| formula | system | theory | remark | result |
|---|---|---|---|---|
| the gas-phase reaction YMe3 → YMe2 + Me | - | a collision-limit estimate on r2SCAN-D4//PBE0-D3(BJ) | not checked against measurements | log10(k∞,max/s⁻¹) at 200 °C -10.2; log10(k∞,max/s⁻¹) at 300 °C -5.3; log10(k∞,max/s⁻¹) at 400 °C -1.9 |
| gas-phase reaction [In(NEt2)3]2 → 2 In(NEt2)3 | - | a collision-limit estimate on PBE0-D3(BJ) | not checked against measurements | log10(k∞,max/s⁻¹) at 200 °C 4.2; log10(k∞,max/s⁻¹) at 300 °C 7.4; log10(k∞,max/s⁻¹) at 400 °C 9.5 |
| gas-phase reaction Ir(iPr-amd)(C2H4)2 → Ir(C2H4)2 + iPr-amd | iPr-amd: N,N'-diisopropylacetamidinato | a collision-limit estimate on PBE0-D3(BJ) | not checked against measurements | log10(k∞,max/s⁻¹) at 200 °C -14.8; log10(k∞,max/s⁻¹) at 300 °C -8.5; log10(k∞,max/s⁻¹) at 400 °C -4.1 |
| the gas-phase reaction Co(CO)3 → Co(CO)2 + CO | - | a collision-limit estimate on ωB97M(2)//PBE0-D3(BJ) | not checked against measurements | log10(k∞,max/s⁻¹) at 200 °C 0.9; log10(k∞,max/s⁻¹) at 300 °C 3.7; log10(k∞,max/s⁻¹) at 400 °C 5.7 |
| gas-phase reaction Ti(NCO)(NMe2)3 → Ti(NMe2)3 + NCO | - | a collision-limit estimate on ωB97M-V//PBE0-D3(BJ) | not checked against measurements; unsure, as CCSD(T) disagrees | log10(k∞,max/s⁻¹) at 200 °C -32.6; log10(k∞,max/s⁻¹) at 300 °C -23.6; log10(k∞,max/s⁻¹) at 400 °C -17.3 |
| gas-phase reaction [ZnH(SMe)]2 → 2 ZnH(SMe) | - | a collision-limit estimate on r2SCAN-D4//PBE0-D3(BJ) | not checked against measurements | log10(k∞,max/s⁻¹) at 200 °C 5.4; log10(k∞,max/s⁻¹) at 300 °C 7.7; log10(k∞,max/s⁻¹) at 400 °C 9.3 |
| gas-phase reaction SnMe3(CH2tBu) → SnMe3 + CH2tBu | - | a collision-limit estimate on PBE0-D3(BJ) | not checked against measurements | log10(k∞,max/s⁻¹) at 200 °C -9.9; log10(k∞,max/s⁻¹) at 300 °C -4.6; log10(k∞,max/s⁻¹) at 400 °C -1.0 |
| gas-phase reaction SiH3Me → SiH3 + Me | - | a collision-limit estimate on r2SCAN-D4//PBE0-D3(BJ) | not checked against measurements | log10(k∞,max/s⁻¹) at 200 °C -19.4; log10(k∞,max/s⁻¹) at 300 °C -12.9; log10(k∞,max/s⁻¹) at 400 °C -8.3 |
| gas-phase reaction InMe2(OCH2CF3) → InMe2 + OCH2CF3 | - | a collision-limit estimate on PBE0-D3(BJ) | not checked against measurements | log10(k∞,max/s⁻¹) at 200 °C -17.9; log10(k∞,max/s⁻¹) at 300 °C -11.3; log10(k∞,max/s⁻¹) at 400 °C -6.6 |
| the gas-phase reaction [In(NEtMe)]2 → 2 In(NEtMe) | - | a collision-limit estimate on r2SCAN-D4//PBE0-D3(BJ) | not checked against measurements | log10(k∞,max/s⁻¹) at 200 °C 6.8; log10(k∞,max/s⁻¹) at 300 °C 9.0; log10(k∞,max/s⁻¹) at 400 °C 10.6 |
| gas-phase reaction [InMe2(OiPr)]2 → 2 InMe2(OiPr) | - | a collision-limit estimate on CCSD(T)//PBE0-D3(BJ) | not checked against measurements | log10(k∞,max/s⁻¹) at 200 °C -3.1; log10(k∞,max/s⁻¹) at 300 °C 1.1; log10(k∞,max/s⁻¹) at 400 °C 4.0 |
| gas-phase reaction Ag(hfac)(N2) → Ag(hfac) + N2 | hfac: hexafluoroacetylacetonato | a collision-limit estimate on ωB97M(2)//PBE0-D3(BJ) | not checked against measurements; at the collision or kT/h limit | log10(k∞,max/s⁻¹) at 400 °C 13.1 |
| gas-phase reaction MoF2(OH)3 → MoF2(OH)2 + OH | - | a collision-limit estimate on PBE0-D3(BJ) | not checked against measurements | log10(k∞,max/s⁻¹) at 200 °C -17.7; log10(k∞,max/s⁻¹) at 300 °C -11.4; log10(k∞,max/s⁻¹) at 400 °C -6.9 |
| gas-phase reaction InH3(NMe3) → InH3 + NMe3 | - | a collision-limit estimate on CCSD(T)//PBE0-D3(BJ) | not checked against measurements | log10(k∞,max/s⁻¹) at 200 °C 6.7; log10(k∞,max/s⁻¹) at 300 °C 8.5; log10(k∞,max/s⁻¹) at 400 °C 9.7 |
| gas-phase reaction Hf(NHEt)(NMe2)3 → Hf(NMe2)3 + NHEt | - | a collision-limit estimate on CCSD(T)//PBE0-D3(BJ) | not checked against measurements | log10(k∞,max/s⁻¹) at 200 °C -27.0; log10(k∞,max/s⁻¹) at 300 °C -18.9; log10(k∞,max/s⁻¹) at 400 °C -13.2 |
| gas-phase reaction [Cu(NH2)]2 → 2 Cu(NH2) | - | a collision-limit estimate on ωB97M(2)//PBE0-D3(BJ) | not checked against measurements | log10(k∞,max/s⁻¹) at 200 °C -10.1; log10(k∞,max/s⁻¹) at 300 °C -5.1; log10(k∞,max/s⁻¹) at 400 °C -1.7 |
| gas-phase reaction Ga(NMe2)(OH)2 → Ga(NMe2)(OH) + OH | - | a collision-limit estimate on PBE0-D3(BJ) | not checked against measurements | log10(k∞,max/s⁻¹) at 200 °C -27.5; log10(k∞,max/s⁻¹) at 300 °C -19.5; log10(k∞,max/s⁻¹) at 400 °C -14.0 |
| gas-phase reaction Fe(chd)(CO)3 → Fe(chd)(CO)2 + CO | chd: 1,3-cyclohexadiene | a collision-limit estimate on r2SCAN-D4//PBE0-D3(BJ) | not checked against measurements; a ground state's spin is unsure | log10(k∞,max/s⁻¹) at 200 °C -5.2; log10(k∞,max/s⁻¹) at 300 °C -1.1; log10(k∞,max/s⁻¹) at 400 °C 1.8 |
| gas-phase reaction MgBr → Mg + Br | - | a collision-limit estimate on ωB97M(2)//PBE0-D3(BJ) | not checked against measurements | log10(k∞,max/s⁻¹) at 200 °C -14.1; log10(k∞,max/s⁻¹) at 300 °C -9.2; log10(k∞,max/s⁻¹) at 400 °C -5.8 |
| gas-phase reaction TeMe(SiMe3) → TeMe + SiMe3 | - | a collision-limit estimate on ωB97M(2)//PBE0-D3(BJ) | not checked against measurements; spin-orbit coupling is treated only roughly | log10(k∞,max/s⁻¹) at 200 °C -13.1; log10(k∞,max/s⁻¹) at 300 °C -7.6; log10(k∞,max/s⁻¹) at 400 °C -3.8 |
| gas-phase reaction MoF5(OiPr) → MoF5 + OiPr | - | a collision-limit estimate on PBE0-D3(BJ) | not checked against measurements | log10(k∞,max/s⁻¹) at 200 °C -9.2; log10(k∞,max/s⁻¹) at 300 °C -4.1; log10(k∞,max/s⁻¹) at 400 °C -0.5 |
| gas-phase reaction ReBr6 → ReBr5 + Br | - | a collision-limit estimate on PBE0-D3(BJ) | not checked against measurements; spin-orbit coupling is treated only roughly | log10(k∞,max/s⁻¹) at 200 °C 10.1; log10(k∞,max/s⁻¹) at 300 °C 11.3; log10(k∞,max/s⁻¹) at 400 °C 12.1 |
| the gas-phase reaction TaF4(OH) → TaF3(OH) + F | - | a collision-limit estimate on ωB97M-V//PBE0-D3(BJ) | not checked against measurements | log10(k∞,max/s⁻¹) at 200 °C -46.1; log10(k∞,max/s⁻¹) at 300 °C -35.0; log10(k∞,max/s⁻¹) at 400 °C -27.1 |
| gas-phase reaction In(dmap)3 → In(dmap)2 + dmap | dmap: 1-dimethylamino-2-propoxo | a collision-limit estimate on ωB97M-V//PBE0-D3(BJ) | not checked against measurements | log10(k∞,max/s⁻¹) at 200 °C -17.4; log10(k∞,max/s⁻¹) at 300 °C -10.6; log10(k∞,max/s⁻¹) at 400 °C -5.8 |
| the gas-phase reaction InMe2(OMe) → InMe2 + OMe | - | a collision-limit estimate on ωB97M(2)//PBE0-D3(BJ) | not checked against measurements | log10(k∞,max/s⁻¹) at 200 °C -18.3; log10(k∞,max/s⁻¹) at 300 °C -11.9; log10(k∞,max/s⁻¹) at 400 °C -7.3 |
| gas-phase reaction Pd(Me-amd)2 → Pd(Me-amd) + Me-amd | Me-amd: N,N'-dimethylacetamidinato | a collision-limit estimate on CCSD(T)//PBE0-D3(BJ) | not checked against measurements; the program warned about an electronic state | log10(k∞,max/s⁻¹) at 200 °C -19.7; log10(k∞,max/s⁻¹) at 300 °C -12.4; log10(k∞,max/s⁻¹) at 400 °C -7.3 |
| gas-phase reaction Sn(NMe2)2(OiPr)2 → Sn(NMe2)(OiPr)2 + NMe2 | - | a collision-limit estimate on r2SCAN-D4//PBE0-D3(BJ) | not checked against measurements | log10(k∞,max/s⁻¹) at 200 °C 0.1; log10(k∞,max/s⁻¹) at 300 °C 3.8; log10(k∞,max/s⁻¹) at 400 °C 6.3 |
| gas-phase reaction ScCl2(OSiMe3) → ScCl2 + OSiMe3 | - | a collision-limit estimate on CCSD(T)//PBE0-D3(BJ) | not checked against measurements | log10(k∞,max/s⁻¹) at 200 °C -45.2; log10(k∞,max/s⁻¹) at 300 °C -34.0; log10(k∞,max/s⁻¹) at 400 °C -26.1 |
| gas-phase reaction Ir(iPr-amd)(cod) → Ir(iPr-amd) + cod | cod: 1,5-cyclooctadiene, iPr-amd: N,N'-diisopropylacetamidinato | a collision-limit estimate on r2SCAN-D4//PBE0-D3(BJ) | not checked against measurements | log10(k∞,max/s⁻¹) at 200 °C -31.4; log10(k∞,max/s⁻¹) at 300 °C -22.2; log10(k∞,max/s⁻¹) at 400 °C -15.7 |
| gas-phase reaction HfF3(OH) → HfF3 + OH | - | a collision-limit estimate on CCSD(T)//PBE0-D3(BJ) | not checked against measurements | log10(k∞,max/s⁻¹) at 200 °C -44.8; log10(k∞,max/s⁻¹) at 300 °C -34.0; log10(k∞,max/s⁻¹) at 400 °C -26.5 |
| gas-phase reaction In(dmp)3 → In(dmp)2 + dmp | dmp: 3-dimethylaminopropyl | a collision-limit estimate on ωB97M(2)//PBE0-D3(BJ) | not checked against measurements | log10(k∞,max/s⁻¹) at 200 °C -8.3; log10(k∞,max/s⁻¹) at 300 °C -2.9; log10(k∞,max/s⁻¹) at 400 °C 0.8 |
| the gas-phase reaction Bi(CF3)3 → Bi(CF3)2 + CF3 | - | a collision-limit estimate on ωB97M-V//PBE0-D3(BJ) | not checked against measurements | log10(k∞,max/s⁻¹) at 200 °C -2.4; log10(k∞,max/s⁻¹) at 300 °C 1.5; log10(k∞,max/s⁻¹) at 400 °C 4.1 |